Simulation summary

GaAl₃B₂N₆ (P3m1) | GGA-PBE | me*: 0.41 m_0
SiGeC4P8 (P-43m) | PET-OMAD-S (machine-learned potential) | cell volume per atom: 58.3 Å³ per atom
Bi₃AsSe₃Te₃ (R3m) | r2SCAN+D4 | calculated smallest direct gap: 0.389 eV
tetragonal Cu₂HgI₄, +1.2% strain applied along the [110] axis | GFN1-xTB (tight binding) | me*: 0.24 m_0
GeSi5 (P2/m) | GGA-PBE | mean Ge-site bond distance (CN = 4): 2.424 Å
Sn₂Ge₂SSe₃ (Pm) | r²SCAN | calculated smallest direct gap: 1.010 eV
Ge2Si3 (R-3m), +4.5% biaxial strain in the (11-20) plane | GFN1-xTB (tight binding) | ΔE vs. the undeformed cell: 40.66 meV per atom | half-trace of the in-plane stress tensor (compression negative): 5.778 GPa
GeZrCSn (Pmm2) | GGA-PBEsol | D_calc: 5.963 g/cm^3 | average nearest-neighbor distance: 2.284 Å | a-axis length: 3.388 Å | length of lattice vector b: 3.591 Å | cell parameter along the c axis: 6.743 Å | mean Zr-site bond distance (CN = 2): 2.141 Å